Calculated properties

AuAgSc2 (P4/mmm, No. 123) / DFT (r2SCAN) / density of states at the Fermi level 0.65 per eV per atom
AuV3C (Pm-3m, No. 221) / DFT (r2SCAN) / real dielectric function ε_1(633 nm) 1.5 / ε_2 at 633 nm 28
GdGa6 (P4/nbm) / DFT (r2SCAN) / density of states at the Fermi level 0.14 per eV per atom
Sn2In6Ag (C2/m, No. 12) / DFT (r2SCAN) / lightness in the CIE L*a*b* color space 93 / CIE a* 0.00 / b* value 0.00 / chroma C* 0.00
CaCuAs2O7 (P21/c) / hybrid DFT (HSE06) / calculated band gap 4.43 eV
PtPd4Nb2 (C2/m, No. 12) / DFT (r2SCAN) / bulk modulus B_0 221 GPa
K2PbMgO4 (P2/m) / DFT (r2SCAN) / V/N 14.2 Å3/atom
PtNi6Sb (Fm-3m, No. 225) / DFT (r2SCAN) / ΔH_f -0.08 eV/atom
CuV3P6O24 (R3, No. 146) / DFT (r2SCAN) / mean atoms-in-molecules (AIM) charge on Cu 1.67 e / mean atoms-in-molecules (AIM) charge on V 2.49 e / mean atoms-in-molecules (AIM) charge on P 3.90 e / mean atoms-in-molecules (AIM) charge on O -1.36 e
Zr2S3 (R-3, No. 148) / DFT (r2SCAN) / mean atoms-in-molecules (AIM) charge on Zr 1.91 e / mean atoms-in-molecules (AIM) charge on S -1.27 e
FePt12Cu3 (P4/mmm) / DFT (r2SCAN) / per-atom electron population of the occupied Fe(3d) states 6.4 / E_F-referenced center of mass of the occupied Fe 3d partial DOS -4.15 eV / per-atom electron population of the occupied Pt(5d) states 9.0 / E_F-referenced center of mass of the occupied Pt 5d partial DOS -3.51 eV / per-atom electron population of the occupied Cu(3d) states 9.7 / E_F-referenced center of mass of the occupied Cu 3d partial DOS -2.32 eV
Sn4BaSb2 (R-3m, No. 166) / r2SCAN+rVV10 / mean atoms-in-molecules (AIM) charge on Ba 1.29 e / mean atoms-in-molecules (AIM) charge on Sn 0.12 e / mean atoms-in-molecules (AIM) charge on Sb -0.90 e